Simulation summary

DFT-LDA gives SnReF6 (R-3) (remark: doubtful: it includes the strain energy of another functional's geometry) a formation energy from the elements of -2.21 eV per atom.
DFT (r2SCAN) predicts that Na2TlCl5 (I4mm) has a formation energy from the elements of -1.38 eV per atom.
DFT (r2SCAN) predicts that Ca2As2O7 (P-1) has a formation energy from the elements of -2.30 eV per atom.
DFT-LDA predicts that Hf4N2AsS (P-6m2) has a formation energy from the elements of -1.73 eV per atom.
DFT (r2SCAN) gives InAl2C (R-3m) a formation energy from the elements of -0.04 eV per atom.
DFT-LDA gives RuCu2Al4 (Cmmm) a formation energy from the elements of -0.41 eV per atom.
hybrid DFT (HSE06) gives TaNb2Cr4Mo (Pmmm) a formation energy from the elements of 0.68 eV per atom.
DFT (r2SCAN) gives VFeCo6 (P-6m2) (remark: doubtful) a formation energy from the elements of 0.02 eV per atom.
WC gives Zr2Ru3CoSi2Ge (Amm2) (remark: doubtful: it includes the strain energy of another functional's geometry) a formation energy from the elements of -0.64 eV per atom.
DFT (r2SCAN) predicts that Au3Cu3P2S8 (P1) has a formation energy from the elements of -0.22 eV per atom.
DFT (r2SCAN) gives Tl6AlGaPtO8 (F-43m) a formation energy from the elements of -1.29 eV per atom.
hybrid DFT (HSE06) gives ZnHgSi2P4 (I-4) (remark: doubtful: it includes the strain energy of another functional's geometry) a formation energy from the elements of -0.25 eV per atom.
PET-OMAD-S (machine-learned potential) gives BeHg6Te7 (R3) a formation energy from the elements of -0.16 eV per atom.
PET-MAD-S 1.6 (machine-learned potential) gives V2AuAl (I4/mmm) a formation energy from the elements of -0.29 eV per atom.
BLYP gives Ti2IrPtNi2Tl2 (P-4m2) (remark: doubtful: it includes the strain energy of another functional's geometry) a formation energy from the elements of -0.08 eV per atom.
LAK gives Hf2SiPTe2 (P-4m2) (remark: doubtful: it includes the strain energy of another functional's geometry) a formation energy from the elements of -0.74 eV per atom.
DFT (r2SCAN) gives Ba2IrPtO6 (Fm-3m) a formation energy from the elements of -1.62 eV per atom.
MS-PBEl predicts that VNbCN (C2/m) (remark: doubtful: it includes the strain energy of another functional's geometry) has a formation energy from the elements of -0.72 eV per atom.
rev-vdW-DF2 gives ZrSc2Pt3Hg3 (Amm2) (remark: doubtful: it includes the strain energy of another functional's geometry) a formation energy from the elements of -0.67 eV per atom.
DFT (r2SCAN) gives Ba4AsTe3 (Pm-3m) a formation energy from the elements of -1.80 eV per atom.
DFT (r2SCAN) predicts that WCoNi2Al4 (P4/mmm) has a formation energy from the elements of -0.36 eV per atom.
PET-OMat-S (machine-learned potential) gives HfNbGaC (P-6m2) a formation energy from the elements of -0.68 eV per atom.
DFT (r2SCAN) predicts that Hg5BeS3Se3 (P3m1) has a formation energy from the elements of -0.28 eV per atom.
DFT (PBEsol) gives Sr3Fe2PbO9 (P-3m1) a formation energy from the elements of -1.93 eV per atom.